Computed values

At the HSE06 level, an O vacancy with added H and F near the interface of amorphous HfO2 on amorphous InGa3Zn2O8 (0.2 Å into the amorphous HfO2 from interface 1) (remark: one site in one model; shallow levels aren't counted) shows a stable charge state q for any EF in the a-InGa3Zn2O8 gap of 2 e.